With HSE06-D3(BJ)//r2SCAN+rVV10 with a ωB97M-V cluster correction, we obtain for the etch step (*Si)SiF3 + HCl(g) → *SiH + SiClF3(g) (HCl breaking the last Si-Si back bond; once the site has reacted with 2 F2) on Si(100)-(2×1), with one F on each dimer atom (1.18 nm² cell) (remark: r2SCAN+rVV10 missed its lab check on barriers) an activation energy Ea with respect to the adsorbed reactant state of 1.97 eV, a transition state energy ETS referenced to the free reactants of 1.84 eV and an overall barrier height (greatest energy of any state above any preceding one, desorption steps included) of 1.97 eV.